Computed values

Formula	Case	Functional	Remark	(+1/0) charge transition level above the VBM of 4H-SiC [eV]
Si vacancy with added H near the interface of SiO2 on the polar faces of 4H-SiC	3.2 Å inside 4H-SiC from interface 1, SiO2/4H-SiC on the (0001) Si face	HSE06	one site in one model; a metastable level; the defect moves or rebonds away from this site; a broken-symmetry spin state; this method missed its lab check	1.59